{"formula": "Si–O bond breaking in SiF3-OTi(OH)3 (a cluster representing titanium silicate) via H3O⁺-assisted hydrolysis in water", "case": "with 3 extra explicit water molecules and 1 M etchant, via an associative route", "xc": "r2SCAN-D4/SMD//B3LYP-D4", "remark": "this method missed its lab check; the metal has fewer neighbors than in many solids, so may react far more easily than its film; the metal may hold too few waters; forms with a further bridge, which can be much lower, were left out", "activation free energy at 25 °C (largest rise from the reactants or any earlier minimum) [kJ/mol]": 41.0, "log10 of the pseudo-first-order Eyring rate constant per bond in s⁻¹ at 25 °C and 1 mol/L etchant": 5.6}
{"formula": "Si-O hydrolysis step in acidic wet etching of SiO2 (modeled by the Si(OH)F2-OSiH3 cluster) with aqueous H3O⁺", "case": "microsolvated with 1 extra H2O, 1 mol·L⁻¹ etchant, associative (via adduct)", "xc": "ωB97M-V/SMD//B3LYP-D4", "remark": "this method missed its lab check; with so few waters the barrier may be far off", "activation free energy at 25 °C (largest rise from the reactants or any earlier minimum) [kJ/mol]": 102.1, "log10 of the pseudo-first-order Eyring rate constant per bond in s⁻¹ at 25 °C and 1 mol/L etchant": -5.1, "log10 of the bimolecular Eyring rate constant per bond (L mol⁻¹ s⁻¹, 25 °C, dilute limit)": -5.1}
{"formula": "Ti silicate Ti-O scission by HF2⁻ (Ti(OH)3-OSi(OH)3 cluster, aqueous phase)", "case": "plus 3 explicit H2O, etchant conc. 1 M, route beginning with attachment of the incoming group to the metal", "xc": "ωB97M-V/SMD//B3LYP-D4", "remark": "this method missed its lab check; the metal has fewer neighbors than in many solids, so may react far more easily than its film; the metal may hold too few waters; ωB97M-V's barriers on metals are below measured ones; forms with a further bridge, which can be much lower, were left out", "activation free energy at 25 °C (largest rise from the reactants or any earlier minimum) [kJ/mol]": 34.6, "log10 of the pseudo-first-order Eyring rate constant per bond in s⁻¹ at 25 °C and 1 mol/L etchant": 6.7}
{"formula": "Ge wet-etch step modeled by Ge-Ge cleavage of the Ge(OH)F2-GeH3 cluster with HF in water", "case": "1 M etchant, 3 more waters treated explicitly, associative channel, distinct from the lowest-lying path found", "xc": "LC-ωPBE-D3(BJ)/SMD//B3LYP-D4", "remark": "this method missed its lab check; ωB97M-V's barriers for Ge and SiGe are far above those from measured etch rates", "activation free energy at 25 °C (largest rise from the reactants or any earlier minimum) [kJ/mol]": 206.6}
{"formula": "the aqueous oxidation of the Si-Si bond of Si(OH)3-Si(OH)3 (a cluster model of silicon) by H2O2", "case": "3 further explicit waters, etchant at 1 mol/L, multistep oxidation", "xc": "PBE0-D3(BJ)/SMD//B3LYP-D4", "remark": "this method missed its lab check", "activation free energy at 25 °C (largest rise from the reactants or any earlier minimum) [kJ/mol]": 73.1, "log10 of the pseudo-first-order Eyring rate constant per bond in s⁻¹ at 25 °C and 1 mol/L etchant": 0.0}
{"formula": "the aqueous cleavage of the Si-O bond of Si(OSiH3)3-OSiH3 (a cluster model of SiO2) by H3PO4 with H3O⁺", "case": "3 further explicit waters, etchant at 1 mol/L, its parts already together, associative path", "xc": "ωB97M-V/C-PCM//B3LYP-D4", "remark": "this method missed its lab check", "activation free energy at 25 °C (largest rise from the reactants or any earlier minimum) [kJ/mol]": 92.4, "per-bond log10 TST rate (rate in s⁻¹) for 1 M preassociated etchant at T = 25 °C": -3.4}
{"formula": "aqueous F⁻-assisted H2O2 oxidation of the Si-Si bond of SiHF2-SiH3, a cluster model for silicon", "case": "stepwise oxidation by 1 molar preassociated etchant with 3 added explicit waters", "xc": "DLPNO-CCSD(T)/CBS//B3LYP-D4 plus ωB97M-V/SMD solvation", "remark": "this method missed its lab check", "Gibbs energy of activation at 25 °C taken as the largest increase from the reactants or any preceding minimum on or off the reaction path [kJ/mol]": 64.5, "per-bond log10 TST rate (rate in s⁻¹) for 1 M preassociated etchant at T = 25 °C": 1.5}
{"formula": "aqueous oxidation of the Si-Sb bond of SiH2(OH)-SbH2 (a cluster model of antimony-doped silicon) by ClO⁻", "case": "3 further explicit waters, etchant at 1 mol/L, a second alternative to the lowest path found, multistep oxidation", "xc": "ωB97M-V/SMD//B3LYP-D4", "remark": "this method missed its lab check; only the oxidant's O transfer was searched, and its Cl transfer may be much faster", "activation free energy at 25 °C (largest rise from the reactants or any earlier minimum) [kJ/mol]": 37.1}